Computed values

Q: What does DFT (r2SCAN) give for planar layered-hexagonal ZnO, constrained flat (clamped to the wurtzite phase's (0001) plane at -3% biaxial strain) (remark: not checked against measurements)?
A: The energy above the wurtzite film is 450.0 meV per formula unit.

Task: estimate the DFT-PBEsol result for AlN:In (33.3 cat%), layered hexagonal structure with the layers fixed flat (clamped to the wurtzite phase's (0001) plane at -3% biaxial strain, one quasi-random Al32In16N48 cell) (remark: not checked against measurements).
Answer: energy above the wurtzite film 655.8 meV per formula unit

Task: estimate the DFT-PBEsol result for GaN:Y (8.33 cat%), layered hexagonal structure with the layers fixed flat (clamped to the wurtzite phase's (0001) plane at -3% biaxial strain, one quasi-random Ga44Y4N48 cell) (remark: not checked against measurements).
Answer: energy above the wurtzite film 582.0 meV per formula unit

Task: estimate the DFT (LDA) result for AlN:Sc (25 cat%), layered hexagonal structure with the layers fixed flat (clamped to the wurtzite phase's (0001) plane at -1% biaxial strain, one quasi-random Al36Sc12N48 cell) (remark: not checked against measurements).
Answer: energy above the wurtzite film 311.2 meV per formula unit

Task: estimate the DFT (r2SCAN) result for Al0.75Sc0.25N:Ga (8.33 cat%), layered hexagonal structure with the layers fixed flat (clamped to the wurtzite phase's (0001) plane at -1% biaxial strain, one quasi-random Al32Sc12Ga4N48 cell) (remark: not checked against measurements).
Answer: energy above the wurtzite film 388.5 meV per formula unit

Q: What does HSE06 on r²SCAN+rVV10 geometries give for Al0.67Sc0.33N:Y (8.33 cat%), layered hexagonal structure with the layers fixed flat (clamped to the wurtzite phase's (0001) plane at +3% biaxial strain, one quasi-random Al28Sc16Y4N48 cell) (remark: not checked against measurements)?
A: The energy above the wurtzite film is 75.2 meV per formula unit.

Task: estimate the DFT (r2SCAN) result for GaN:Lu (16.7 cat%), layered hexagonal structure with the layers fixed flat (clamped to the wurtzite phase's (0001) plane at +1% biaxial strain, one quasi-random Ga40Lu8N48 cell) (remark: not checked against measurements).
Answer: energy above the wurtzite film 405.1 meV per formula unit

Task: estimate the HSE06 on r²SCAN+rVV10 geometries result for Al0.75Sc0.25N:B (8.33 cat%), layered hexagonal structure with the layers fixed flat (clamped to the wurtzite phase's (0001) plane at -3% biaxial strain, one quasi-random Al32Sc12B4N48 cell) (remark: not checked against measurements).
Answer: energy above the wurtzite film 340.9 meV per formula unit

Task: estimate the DFT (r2SCAN) result for AlN:B (16.7 cat%), layered hexagonal structure with the layers fixed flat (clamped to the wurtzite phase's (0001) plane at -2% biaxial strain, one quasi-random Al40B8N48 cell) (remark: not checked against measurements).
Answer: energy above the wurtzite film 427.6 meV per formula unit

Task: estimate the HSE06 on r²SCAN+rVV10 geometries result for Al0.67Sc0.33N:La (8.33 cat%), layered hexagonal structure with the layers fixed flat (clamped to the wurtzite phase's (0001) plane at -2% biaxial strain, one quasi-random Al28Sc16La4N48 cell) (remark: not checked against measurements).
Answer: energy above the wurtzite film 433.3 meV per formula unit

Q: What does DFT-PBEsol give for GaN:Sc (41.7 cat%), layered hexagonal structure with the layers fixed flat (clamped to the wurtzite phase's (0001) plane at -3% biaxial strain, one quasi-random Ga28Sc20N48 cell) (remark: not checked against measurements)?
A: The energy above the wurtzite film is 441.4 meV per formula unit.

Q: What does r²SCAN+rVV10 give for AlN:Sc (33.3 cat%), layered hexagonal structure with the layers fixed flat (clamped to the wurtzite phase's (0001) plane at -3% biaxial strain, one quasi-random Al32Sc16N48 cell) (remark: not checked against measurements)?
A: The energy above the wurtzite film is 467.8 meV per formula unit.

Q: What does HSE06 on r²SCAN+rVV10 geometries give for GaN:Y (16.7 cat%), layered hexagonal structure with the layers fixed flat (clamped to the wurtzite phase's (0001) plane at -1% biaxial strain, one quasi-random Ga40Y8N48 cell) (remark: not checked against measurements)?
A: The energy above the wurtzite film is 486.1 meV per formula unit.

Task: estimate the r²SCAN+rVV10 result for AlN:Sc (16.7 cat%), layered hexagonal structure with the layers fixed flat (clamped to the wurtzite phase's (0001) plane at +2% biaxial strain, one quasi-random Al40Sc8N48 cell) (remark: not checked against measurements).
Answer: energy above the wurtzite film 194.4 meV per formula unit

Q: What does DFT (r2SCAN) give for layered hexagonal (held flat) GaN (clamped to the wurtzite phase's (0001) plane at 0% biaxial strain) (remark: not checked against measurements)?
A: The energy above the wurtzite film is 577.3 meV per formula unit.

Task: estimate the DFT (LDA) result for Al0.67Sc0.33N:Ga (16.7 cat%), layered hexagonal structure with the layers fixed flat (clamped to the wurtzite phase's (0001) plane at -1% biaxial strain, one quasi-random Al24Sc16Ga8N48 cell) (remark: not checked against measurements).
Answer: energy above the wurtzite film 295.3 meV per formula unit

Q: What does r²SCAN+rVV10 give for ZnO:Mg (33.3 cat%), layered hexagonal structure with the layers fixed flat (clamped to the wurtzite phase's (0001) plane at -3% biaxial strain, one quasi-random Zn32Mg16O48 cell) (remark: not checked against measurements)?
A: The energy above the wurtzite film is 361.4 meV per formula unit.

Q: What does HSE06 on r²SCAN+rVV10 geometries give for AlN:Gd (8.33 cat%), layered hexagonal structure with the layers fixed flat (clamped to the wurtzite phase's (0001) plane at +2% biaxial strain, one quasi-random Al44Gd4N48 cell) (remark: not checked against measurements)?
A: The energy above the wurtzite film is 286.3 meV per formula unit.

Q: What does r²SCAN+rVV10 give for GaN:Sc (33.3 cat%), layered hexagonal structure with the layers fixed flat (clamped to the wurtzite phase's (0001) plane at +1% biaxial strain, one quasi-random Ga32Sc16N48 cell) (remark: not checked against measurements)?
A: The energy above the wurtzite film is 265.7 meV per formula unit.

Task: estimate the DFT (LDA) result for GaN:Sc (16.7 cat%), layered hexagonal structure with the layers fixed flat (clamped to the wurtzite phase's (0001) plane at +1% biaxial strain, one quasi-random Ga40Sc8N48 cell) (remark: not checked against measurements).
Answer: energy above the wurtzite film 388.1 meV per formula unit

Task: estimate the r²SCAN+rVV10 result for Al0.67Sc0.33N:B (8.33 cat%), layered hexagonal structure with the layers fixed flat (clamped to the wurtzite phase's (0001) plane at +2% biaxial strain, one quasi-random Al28Sc16B4N48 cell) (remark: not checked against measurements).
Answer: energy above the wurtzite film 134.5 meV per formula unit

Q: What does HSE06 on r²SCAN+rVV10 geometries give for AlN:Gd (33.3 cat%), layered hexagonal structure with the layers fixed flat (clamped to the wurtzite phase's (0001) plane at -2% biaxial strain, one quasi-random Al32Gd16N48 cell) (remark: not checked against measurements)?
A: The energy above the wurtzite film is 460.6 meV per formula unit.

Task: estimate the DFT (LDA) result for GaN:La (8.33 cat%), layered hexagonal structure with the layers fixed flat (clamped to the wurtzite phase's (0001) plane at +2% biaxial strain, one quasi-random Ga44La4N48 cell) (remark: not checked against measurements).
Answer: energy above the wurtzite film 426.2 meV per formula unit

Task: estimate the DFT (r2SCAN) result for GaN:Y (33.3 cat%), layered hexagonal structure with the layers fixed flat (clamped to the wurtzite phase's (0001) plane at +1% biaxial strain, one quasi-random Ga32Y16N48 cell) (remark: not checked against measurements).
Answer: energy above the wurtzite film 288.9 meV per formula unit

Q: What does DFT (r2SCAN) give for layered hexagonal (held flat) AlN with B on 4.17% of the cation sites (clamped to the wurtzite phase's (0001) plane at +1% biaxial strain, one quasi-random Al46B2N48 cell) (remark: not checked against measurements)?
A: The energy above the wurtzite film is 362.5 meV per formula unit.

Task: estimate the DFT-PBEsol result for AlN:Y (16.7 cat%), layered hexagonal structure with the layers fixed flat (clamped to the wurtzite phase's (0001) plane at -3% biaxial strain, one quasi-random Al40Y8N48 cell) (remark: not checked against measurements).
Answer: energy above the wurtzite film 539.9 meV per formula unit

Task: estimate the r²SCAN+rVV10 result for GaN:Gd (16.7 cat%), layered hexagonal structure with the layers fixed flat (clamped to the wurtzite phase's (0001) plane at +1% biaxial strain, one quasi-random Ga40Gd8N48 cell) (remark: not checked against measurements).
Answer: energy above the wurtzite film 417.0 meV per formula unit

Task: estimate the DFT-PBEsol result for AlN:Gd (16.7 cat%), layered hexagonal structure with the layers fixed flat (clamped to the wurtzite phase's (0001) plane at -2% biaxial strain, one quasi-random Al40Gd8N48 cell) (remark: not checked against measurements).
Answer: energy above the wurtzite film 517.4 meV per formula unit

Q: What does DFT-PBEsol give for GaN:La (16.7 cat%), layered hexagonal structure with the layers fixed flat (clamped to the wurtzite phase's (0001) plane at 0% biaxial strain, one quasi-random Ga40La8N48 cell) (remark: not checked against measurements)?
A: The energy above the wurtzite film is 423.2 meV per formula unit.

Q: What does DFT (LDA) give for Al0.67Sc0.33N:La (16.7 cat%), layered hexagonal structure with the layers fixed flat (clamped to the wurtzite phase's (0001) plane at +1% biaxial strain, one quasi-random Al24Sc16La8N48 cell) (remark: not checked against measurements)?
A: The energy above the wurtzite film is 176.6 meV per formula unit.

Q: What does DFT (r2SCAN) give for AlN:Lu (33.3 cat%), layered hexagonal structure with the layers fixed flat (clamped to the wurtzite phase's (0001) plane at +2% biaxial strain, one quasi-random Al32Lu16N48 cell) (remark: not checked against measurements)?
A: The energy above the wurtzite film is 212.0 meV per formula unit.

Q: What does HSE06 on r²SCAN+rVV10 geometries give for Al0.67Sc0.33N:B (16.7 cat%), layered hexagonal structure with the layers fixed flat (clamped to the wurtzite phase's (0001) plane at -1% biaxial strain, one quasi-random Al24Sc16B8N48 cell) (remark: not checked against measurements)?
A: The energy above the wurtzite film is 235.9 meV per formula unit.